We ran an optimally tuned hybrid (PBE-based) on Sn5S2I6 [C2/m] and found that its tuned short-range Fock exchange fraction α is 38.3 % and its spatial spread of the Wannier orbital on which the hybrid functional is tuned is 2.60 Å².
We ran r2SCAN+rVV10 on orthorhombic MgCd$_{2}$S$_{3}$ [Imm2] and found that its magnetization M is 0.0 Bohr magnetons per atom.
We ran DFT-r2SCAN on rhombohedral Y$_{2}$Fe$_{2}$Co$_{15}$ [R-3m] and found that its density is 8.08 g/cm^3, its energy relative to competing phases is 18 meV/atom, its cohesive energy of the solid is 4.75 eV per atom and its DOS at E$_{F}$ is 0.66 per eV per atom.
When cubic Cs$_{2}$BaOsO$_{6}$ [Fm-3m] is calculated with PET-MAD, harmonic (on a structure that the potential relaxed and DFT didn't), the minimum optical mode frequency at Γ from a machine-learning force field (MLFF, imaginary modes negative) is 79 cm⁻¹, the MLIP highest zone-center phonon frequency without the non-analytical correction is 809 cm⁻¹, the lowest vibrational wavenumber among modes that double the unit cell (machine-learned force field, negative when imaginary) is 57 cm⁻¹, the MLIP minimum phonon frequency ω$_{min}$ (negative if imaginary, otherwise 0) is 0 cm⁻¹, the upper limit of the phonon spectrum predicted by an ML potential is 809 cm⁻¹ and the mean phonon frequency ⟨ω⟩ (MLIP) is 270 cm⁻¹.
When AlAuK2As2 [P4_2/m] is calculated with DFT-r2SCAN, the atomic volume is 28 Å3/atom.
When cubic SiH$_{4}$ [I-43m] is calculated with r2SCAN+D4, the density is 0.79 g/cm^3 and the energy relative to competing phases is 5 meV/atom.
We ran r2SCAN+rVV10 on trigonal PbGeTeO$_{6}$ [P312] and found that its calculated E$_{gap}$ is 2.7 eV.
When monoclinic BaAl$_{2}$O(BO$_{3}$)$_{2}$ [Cm] is calculated with DFT-r2SCAN, the atomic volume is 16 Å3/atom.